Computed values

Crystal & System & Method & Remark & Energy of the transition state less that on the clean surface, both relative to the gas [eV] \\
\hline
reaction Mo(PhEt)2* + O* → Mo(cyclo[C(CHCH3)CHCHCHCHCH])(PhEt)* + OH* on Mo(110) precovered with 9.1 O per nm² & 1.75 nm² cell, PhEt: ethylbenzene & optB88-vdW//rev-vdW-DF2 & the same calculation in rev-vdW-DF2 missed its lab check on clean surfaces' barriers; it binds differently on the clean surface; the clean surface's cell may differ in width & 1.57 \\
H abstraction from N$_2$H$_4$* forming NH$_2$NH* and H* on Ru(0001) functionalized with 2.5 acac per nm² & 1.59 nm² cell, acac: acetylacetonate & rev-vdW-DF2 & this method missed its lab check on clean surfaces' barriers; the barrier may be too high, as the path starts above the reactants' lowest state; the clean surface's cell may differ in width & -0.20 \\